| compound | symmetry | case | functional | remark | result | lab value |
|---|---|---|---|---|---|---|
| ordered SrZr0.5Ti0.5O3 | #25 | at 6 GPa | DFT-PBEsol | - | lattice constant a 3.970 Å; lattice constant b 7.883 Å; lattice constant c 4.045 Å; density 5.383 g/cm³; mean distance to the nearest neighbour 2.071 Å | - |
| Zr2PbBaO6 | #25 | -1.5% biaxial strain in the (100) plane | DFT-PBEsol | - | lattice constant a 4.199 Å; lattice constant b 8.186 Å; lattice constant c 4.133 Å; density 7.282 g/cm³; mean distance to the nearest neighbour 2.168 Å; shortest distance from O to its first shell of neighbours 1.996 Å | - |
| V2LaSr3O9 | #194 | - | PBE+U | - | lattice constant a 5.755 Å; lattice constant c 15.45 Å | - |
| SrCaHf2O6 | P4/mmm | at 8 GPa | DFT (LDA) | - | lattice constant a 5.651 Å; lattice constant c 3.996 Å; density 7.556 g/cm³; mean distance to the nearest neighbour 2.163 Å; shortest distance from Ca to its first shell of neighbours 2.816 Å; longest distance from Ca to its first shell of neighbours 2.826 Å | - |
| V2CoBa3O9 | #164 | - | PBE+U | - | lattice constant a 5.667 Å; lattice constant c 6.968 Å | - |
| CuCoNb | #74 | +2.4% uniaxial strain along [001] | DFT-PBEsol | - | lattice constant a 4.617 Å; lattice constant b 4.821 Å; lattice constant c 6.917 Å; density 9.292 g/cm³; mean distance to the nearest neighbour 2.485 Å; shortest distance from Cu to its first shell of neighbours 2.309 Å | - |
| Ge3Si3N8 | Pm | - | DFT-PBE | - | lattice constant a 7.895 Å; lattice constant b 3.026 Å; lattice constant c 7.923 Å; density 4.182 g/cm³; mean distance to the nearest neighbour 1.778 Å; β of the conventional cell 119.7 ° | - |
| ordered ZrTa0.5Nb0.5Si2 | #10 | -1% biaxial strain in the (100) plane | DFT-r2SCAN | - | lattice constant a 6.508 Å; lattice constant b 3.673 Å; lattice constant c 6.394 Å; density 6.530 g/cm³; mean distance to the nearest neighbour 2.600 Å; shortest distance from Si to its first shell of neighbours 2.575 Å | - |
| Zn3Cd2Mg2O7 | #160 | - | DFT-PBE | - | lattice constant a 3.348 Å; lattice constant c 58.68 Å; density 5.085 g/cm³; mean distance to the nearest neighbour 2.017 Å; shortest distance from Zn to its first shell of neighbours 1.969 Å; longest distance from Zn to its first shell of neighbours 2.042 Å | - |
| VRuO4 | #14 | +2% biaxial strain in the (001) plane | DFT-PBEsol | - | lattice constant a 4.880 Å; lattice constant b 4.864 Å; lattice constant c 4.694 Å; density 6.438 g/cm³; mean distance to the nearest neighbour 1.939 Å; shortest distance from Ru to its first shell of neighbours 1.982 Å | - |
| B2S2Te | #109 | - | DFT-PBE | - | lattice constant a 6.256 Å; lattice constant c 8.736 Å; density 4.144 g/cm³; mean distance to the nearest neighbour 2.009 Å; shortest distance from Te to its first shell of neighbours 2.264 Å; longest distance from Te to its first shell of neighbours 2.264 Å | - |
| BaO2 | Pnma | at 3 GPa | DFT-r2SCAN | - | lattice constant a 8.478 Å; lattice constant b 5.307 Å; lattice constant c 4.268 Å; density 5.856 g/cm³; mean distance to the nearest neighbour 1.803 Å; shortest distance from O to its first shell of neighbours 1.463 Å | BaO2 (tetragonal, I4/mmm) at ambient pressure: density = 5.43 g/cm³ |
| Co2Ca2SiO7 | #113 | - | PBE+U | - | lattice constant a 7.774 Å; lattice constant c 5.247 Å | - |
| MnCdO2 | #166 | +1.5% biaxial strain in the (0001) plane | DFT-PBE | not the ground state | lattice constant a 3.313 Å; lattice constant c 15.86 Å; density 6.585 g/cm³; mean distance to the nearest neighbour 2.288 Å; shortest distance from Mn to its first shell of neighbours 2.247 Å; longest distance from Mn to its first shell of neighbours 2.247 Å | - |
| CoNi5O6 | P-3m1 | +2.4% biaxial strain in the (0001) plane | DFT-PBEsol | - | lattice constant a 2.973 Å; lattice constant c 14.02 Å; density 6.939 g/cm³; mean distance to the nearest neighbour 2.073 Å; shortest distance from Co to its first shell of neighbours 2.103 Å; longest distance from Co to its first shell of neighbours 2.103 Å | - |
| Sr2F3Cl | R3m | at 2 GPa | DFT-PBE | - | lattice constant a 4.127 Å; lattice constant c 24.18 Å; density 3.739 g/cm³; mean distance to the nearest neighbour 2.509 Å; mean distance from the Sr site to its first shell of neighbours 2.509 Å | - |